Computed values

1. gaseous Rh(PH3)⁻, triplet, anion of: (phosphine)rhodium: ωB97X-D3(BJ) (remark: a ground state's spin is unsure; more diffuse functions might bind the anion more) zero point energy (ZPE) 0.713 eV, lowest normal-mode frequency (harmonic) 380 cm^-1, max. harmonic vib. freq. 2342 cm^-1
2. gaseous Sn(NEtMe)3⁺, singlet, cation of: tris(ethylmethylamido)tin: ωB97X-D3(BJ) (remark: the ion is at best metastable) zero point energy (ZPE) 9.105 eV
3. gaseous Cu(NH2)⁻, doublet, anion of: amidocopper: ωB97X-D3(BJ) zero point energy (ZPE) 0.627 eV
4. gaseous WO2Br2, name: dibromodioxotungsten: ωB97X-D3(BJ) zero point energy (ZPE) 0.232 eV, lowest normal-mode frequency (harmonic) 78 cm^-1, max. harmonic vib. freq. 1090 cm^-1
5. gaseous Hf(OH)2, name: dihydroxohafnium: ωB97X-D3(BJ) zero point energy (ZPE) 0.693 eV, lowest normal-mode frequency (harmonic) 75 cm^-1, max. harmonic vib. freq. 4011 cm^-1
6. gaseous ScBr3⁺, doublet, cation of: scandium tribromide: ωB97X-D3(BJ) zero point energy (ZPE) 0.076 eV
7. gaseous SnCl4(SMe2), name: tetrachloro(dimethyl sulfide)tin: ωB97X-D3(BJ) zero point energy (ZPE) 2.276 eV
8. gaseous BiPh3⁻, doublet, anion of: triphenylbismuth: ωB97X-D3(BJ) (remark: the ion is at best metastable) zero point energy (ZPE) 7.328 eV
9. gaseous HCNH⁻, singlet, anion of: iminomethyl radical: ωB97X-D3(BJ) zero point energy (ZPE) 0.694 eV
10. gaseous SeH(tBu)⁻, doublet, in loosely held pieces, anion of: (tert-butyl)hydridoselenium: ωB97X-D3(BJ) (remark: the ion is at best metastable) zero point energy (ZPE) 3.365 eV
11. gaseous InBr3(NHMe2)⁺, doublet, in loosely held pieces, cation of: tribromo(dimethylamine)indium: ωB97X-D3(BJ) zero point energy (ZPE) 2.560 eV
12. gaseous Te(vinyl)Cl⁺, doublet, cation of: chloro(vinyl)tellurium: ωB97X-D3(BJ) zero point energy (ZPE) 1.184 eV, lowest normal-mode frequency (harmonic) 127 cm^-1, max. harmonic vib. freq. 3270 cm^-1
13. gaseous Si(NiPr2)⁻, triplet, anion of: (diisopropylamido)silicon: ωB97X-D3(BJ) (remark: a ground state's spin is unsure; more diffuse functions might bind the anion more) zero point energy (ZPE) 5.292 eV
14. gaseous HfCl4(NCMe)⁺, doublet, cation of: (acetonitrile)tetrachlorohafnium: ωB97X-D3(BJ) zero point energy (ZPE) 1.419 eV
15. gaseous BMe(NH2), name: amido(methyl)boron: ωB97X-D3(BJ) zero point energy (ZPE) 1.792 eV, lowest normal-mode frequency (harmonic) 106 cm^-1, max. harmonic vib. freq. 3688 cm^-1
16. gaseous As(OMe)⁺, doublet, cation of: methoxoarsenic: ωB97X-D3(BJ) zero point energy (ZPE) 1.140 eV, lowest normal-mode frequency (harmonic) 125 cm^-1, max. harmonic vib. freq. 3217 cm^-1
17. gaseous Y(EtCp)⁺, doublet, rearranged, cation of: (ethylcyclopentadienyl)yttrium: ωB97X-D3(BJ) zero point energy (ZPE) 3.850 eV
18. gaseous TiCp(OH)3⁻, doublet, anion of: (cyclopentadienyl)trihydroxotitanium: ωB97X-D3(BJ) zero point energy (ZPE) 3.340 eV
19. gaseous BCl3(PMe3)⁻, doublet, in loosely held pieces, anion of: trichloro(trimethylphosphine)boron: ωB97X-D3(BJ) (remark: the ion is at best metastable) zero point energy (ZPE) 3.272 eV
20. gaseous OsH2⁺, quartet, cation of: osmium dihydride: ωB97X-D3(BJ) zero point energy (ZPE) 0.321 eV
21. gaseous GaMe2(NEtMe)⁺, doublet, cation of: (ethylmethylamido)dimethylgallium: ωB97X-D3(BJ) zero point energy (ZPE) 4.937 eV
22. gaseous FeI(CO)4⁻, singlet, anion of: tetracarbonyliodoiron: ωB97X-D3(BJ) zero point energy (ZPE) 0.949 eV
23. gaseous CoH(chd), name: (1,3-cyclohexadiene)hydridocobalt: ωB97X-D3(BJ) zero point energy (ZPE) 3.558 eV
24. gaseous In(CF3)2⁺, singlet, cation of: bis(trifluoromethyl)indium: ωB97X-D3(BJ) zero point energy (ZPE) 0.744 eV
25. gaseous SiCl(NH2)2⁻, singlet, anion of: diamidochlorosilicon: ωB97X-D3(BJ) zero point energy (ZPE) 1.440 eV, lowest normal-mode frequency (harmonic) 154 cm^-1, max. harmonic vib. freq. 3617 cm^-1
26. gaseous Ru(MeCp)H⁻, doublet, anion of: hydrido(methylcyclopentadienyl)ruthenium: ωB97X-D3(BJ) (remark: a ground state's spin is unsure) zero point energy (ZPE) 3.183 eV
27. gaseous ZrCl4(AsH3)⁻, doublet, anion of: (arsine)tetrachlorozirconium: ωB97X-D3(BJ) zero point energy (ZPE) 0.782 eV
28. gaseous WI5⁻, triplet, anion of: tungsten pentaiodide: ωB97X-D3(BJ) zero point energy (ZPE) 0.089 eV, lowest normal-mode frequency (harmonic) 33 cm^-1, max. harmonic vib. freq. 237 cm^-1
29. gaseous GeMe2I, name: iododimethylgermanium: ωB97X-D3(BJ) zero point energy (ZPE) 2.013 eV
30. gaseous 4-NCC6H4NH2⁻, doublet, anion of: 4-aminobenzonitrile: ωB97X-D3(BJ) (remark: more diffuse functions might bind the anion more; the ion is at best metastable) zero point energy (ZPE) 3.052 eV
31. gaseous Co(CO)2(NO)(PH3)⁺, doublet, cation of: dicarbonyl(nitrosyl)(phosphine)cobalt: ωB97X-D3(BJ) zero point energy (ZPE) 1.365 eV
32. gaseous ZnCl(hfac), name: chloro(hexafluoroacetylacetonato)zinc: ωB97X-D3(BJ) zero point energy (ZPE) 1.885 eV